A neutral vacant Ga site (VGa) (site 2 of 6) in triclinic AlAs6Ga6Sb (P1) (pure-element reservoirs, 28-atom supercell) was studied in SevenNet-l3i5 (machine-learned potential), where its formation energy equals 2.1 eV.

Pb substituting for Al in Ga3AlP2As2 (P1) (1 in 4) was studied in r2SCAN meta-GGA, where its theoretical widest gap near the Fermi level equals 0.876 eV and its theoretical gap between filled and empty levels equals 0.104 eV.

Within HSEsol, triclinic ordered Hf0.5Ti0.5VO4 (P1) is found to have a magnetic moment of 0.2 μB/atom.

A thin (001)-oriented layer of AgBaO2 (thickness ≈ 9 Å, indices referred to the ordered cell) was studied in PBE+D3(BJ), where its ionization potential equals 4.2 eV.

Within r2SCAN meta-GGA, cubic Ta (Im-3m) is found to have a density of states within about 0.2 eV of the Fermi level of 1.224 states/eV per atom and a mean Fermi velocity of 6.363 10⁵ m/s.

Within BLYP, orthorhombic BNi (Cmcm) is found to have a theoretical band gap of 0.0 eV. In experiments on it, the band gap is 0 eV (metallic, no gap).

Within r2SCAN+rVV10, In substituting for Sn in 2H-SnS2 (P-3m1) (1 in 9) (remark: doubtful: it includes the strain energy of another functional's geometry) is found to have a substitution energy of 0.8 eV.

A freestanding sheet of monoclinic PtS3Se3Sn2 (Cm) (2L) was studied in HSEsol (remark: doubtful), where its electron affinity equals 4.8 eV.

Within WC, orthorhombic Si6Ta2Ti (C222) is found to have a density of states within about 0.2 eV of the Fermi level of 0.242 states/eV per atom.

Within GLLB-SC, monoclinic ordered W0.5Mo0.5SSe (Cm) is found to have a hole mass (harmonic mean over directions) of 0.784 m_e.

A neutral Ge-on-Sn antisite in SnGeSe4 (P2/m) (under +1.5% of biaxial strain in the (100) plane ({0001} on the underlying hexagonal axes), 24-atom cell) was studied in PBE+D3(BJ), where its density of states within about 0.4 eV of the Fermi level equals 0.290 states/eV per atom.

The (11-20) surface of MgZnTe2 (R3m) (8.8 Å film) was studied in HSEsol, where its ionization potential equals 6.1 eV.